* ZrNbMn in #74, uniaxial strain ∥ [001]: -1.6%: DFT (PBE) longest Nb–neighbour distance in the first coordination sphere 3.108 Å, average lateral strain 0.632 %
* ordered PtS0.5Se1.5 in #2: r2SCAN+rVV10 (remark: doubtful: it includes the strain energy of another functional's geometry) ΔH_f -0.44 eV/atom
* Rb2CaZnF6 in #123: DFT (PBEsol) (remark: doubtful) hole effective mass (harmonic mean over directions) 1.892 m_e
* SnMgO2 in #99: optB88-vdW volume 17.7 A^3/atom
* SrCaRu2O6 in #38: MACE-MPA-0 (machine-learned potential) lowest ω_opt(Γ) (< 0 if imaginary) 104.4 1/cm
* theta-tantalum mononitride in #187, biaxially strained by -1.2% in the (0001) plane: DFT (PBEsol) cell length a 2.889 Å, cell parameter along the c axis 2.884 Å, theoretical density 15.53 g/cm^3, ⟨d_NN⟩ 2.205 Å, min. Ta–1NN distance 2.205 Å, longest Ta–neighbour distance in the first coordination sphere 2.205 Å; vs lab value: unstrained TaN (WC type, P-6m2): a = 2.936, c = 2.886 Å; unstrained TaN (phase not stated): density 13800 kg/m³
* Ni2MnGa in #225, biaxially strained by -1% in the (001) plane: DFT (PBE) theoretical density 8.199 g/cm^3, ⟨d_NN⟩ 2.516 Å, min. Ga–1NN distance 2.516 Å, longest Ga–neighbour distance in the first coordination sphere 2.516 Å, lattice strain perpendicular to the (001) planes 2.087 %; vs lab value: unstrained Ni2MnGa (cubic austenite, Fm-3m): density 8.1 g/cm³ (single crystal, composition close to stoichiometric)
* B2 MgTl in Pm-3m: DFT (PBE) density of states N(E) averaged over approximately E_F ± 0.2 eV 0.408 states/eV per atom, average Fermi velocity 12.26 10⁵ m/s, free-carrier plasma energy averaged over all directions 8.449 eV, directionally averaged resistivity–mean free path product 9.319 10⁻¹⁶ Ω m²
* HfZr2SiN4 in #25: DFT (PBEsol) calculated bandgap 0.00 eV
* Sc2GaN3 in #71, at the lattice parameters of Sc2InN3: MACE-MPA-0 (machine-learned potential) (remark: without LO-TO splitting) maximum zone-center phonon frequency (no LO-TO splitting) 499 1/cm
* WMo3O12, sheet: HSE06 hybrid DFT (remark: doubtful) E_vac − E_CBM 7.97 eV
* ordered Mg0.2Zn0.8O in #160: DFT (PBEsol) ΔH_f -1.72 eV/atom
* Sn3Si7 in I-4m2, -1.5% uniaxial strain along [001]: DFT (PBEsol) density of states N(E) averaged over approximately E_F ± 0.2 eV 0.148 states/eV per atom, E(ε) − E(0) 1.378 meV/atom, uniaxial tensile stress (negative in compression) -1.214 GPa
* PtNi5 in P-3m1: revPBE density of states N(E) averaged over approximately E_F ± 0.2 eV 1.570 states/eV per atom, spin polarisation in the vicinity of the Fermi level -77.13 %, largest atomic spin magnetic moment 0.716 μB
* ordered Hf0.5Ti0.5Ge in #51: DFT (PBEsol) density of states N(E) averaged over approximately E_F ± 0.2 eV 0.491 states/eV per atom
* InGa2As2Sb in P3m1, +3% biaxial strain in the (0001) plane: MACE-MPA-0 (machine-learned potential) volume 29.1 A^3/atom